DFT results

We ran transition-state theory on rev-vdW-DF2//r2SCAN+rVV10 on the reaction [C2H3O2]* + MoCp2H2 → H* + [C2H3O2]MoH(C5H5)2* (MoCp2H2 = bis(cyclopentadienyl)dihydridomolybdenum) at a full inhibitor layer of acetic acid (bound by AcOH → C2H3O2* + ½ H2; 5.6 per nm²), less one molecule per cell, on bare TiN(100) surface (1.78 nm² cell, gas at 10 Pa) (remark: not checked against measurements; a spectator ligand has slipped on or left its metal; from a constrained structure, not a true saddle; the constraint may raise the top; with estimated vibrations) and found that its log10 of the backward rate constant (s⁻¹) at 250 °C is 3.6.